First-principles data

Fe2O3 (iron sesquioxide) (Cc, #9) | PBE | magnetic moment: 0.00 μB/atom [measured: Fe2O3 (maghemite (γ)): saturation moment per atom 0.476 μB (0 K)]
Ti3NbAl2 (I4/mmm, #139) | r2SCAN | theoretical density: 4.86 g cm⁻³ | decomposition energy (negative if stable): 27 meV per atom | cohesive energy (E_coh): 4.94 eV/atom | DOS at the Fermi level: 0.61 per eV per atom
Cs2ZnSn (Cmcm, #63) | r²SCAN with spin-orbit coupling | r²SCAN spin-splitting energy ΔE at the VBM: 0.000 meV | Rashba parameter at the VBM (r2SCAN): 0.00 eV Å | spin splitting at the bottom of the conduction band with the r2SCAN meta-GGA: 0.000 meV | α_R (CBM, r2SCAN): 0.00 eV Å | valley splitting at the valence band maximum (r2SCAN): 0.000 meV
RhPd2H5 (P3m1, #156) | r2SCAN | magnetic moment: 0.00 μB/atom
AgSbSe2F6 (C2/c, #15) | r2SCAN | theoretical density: 4.57 g cm⁻³ | decomposition energy (negative if stable): -16 meV per atom | cohesive energy (E_coh): 3.37 eV/atom
CaTiFe4P4 (Amm2, #38) | r²SCAN+rVV10 | theoretical density: 5.19 g cm⁻³ | cohesive energy (E_coh): 4.74 eV/atom | DOS at the Fermi level: 0.406 per eV per atom
CaLaV2O6 (R32, #155), bands: pbesol, kelvin: 600 | PBEsol+DMFT on the frontier bands at 600 K, paramagnetic | band gap in the paramagnetic state (frontier-band DMFT): 0.0 eV | mass renormalization m*/m_DFT from DMFT on the frontier bands: 2.5 | γ per f.u. (DMFT, frontier bands): 28.6 mJ/(mol K²) | screened local moment along a single axis in paramagnetic frontier-band DMFT: 0.9 μ_B | z component of the instantaneous local moment in frontier-band DMFT: 1.41 μ_B
MnRuP (P-62m, #189) | PBE | theoretical density: 7.84 g cm⁻³ | decomposition energy (negative if stable): 15 meV per atom | cohesive energy (E_coh): 5.20 eV/atom | DOS at the Fermi level: 0.61 per eV per atom
Ca2FeSbO6 (P21/c) | r2SCAN | formation energy per atom: -2.39 eV/atom
CoRh3 (P6_3/mmc, #194) | r2SCAN | volume: 13.2 Å^3/atom
CeWFeB6 (Imm2, #44), nonmagnetic calculation | r2SCAN | volume: 9.7 Å^3/atom
RbCrO2 (I-42d, #122) | r2SCAN | volume: 16.4 Å^3/atom
NiMnUO6 (P312, #149) | r²SCAN+U | largest atom-resolved magnetic moment: 2.64 μ_B | saturation magnetisation μ_0M_s: 0.59 T | energy of the lowest non-ferromagnetic order relative to the ferromagnetic state: 1.6 meV per magnetic atom
Sc2O3 (scandium(III) oxide) (Fddd, #70) | PBE | calculated bandgap energy: 3.37 eV [measured: Sc2O3 (Ia-3): band gap 6.0 eV (approximate)]
CsCrBrCl2 (P4/mbm, #127) | r²SCAN+U+rVV10 fit to orders, Monte Carlo | Curie temperature from exchange parameters fitted to energies of magnetic configurations: 224 K
Cs4CoSiO6 (Amm2) | r²SCAN+U | theoretical density: 4.56 g cm⁻³ | decomposition energy (negative if stable): 40 meV per atom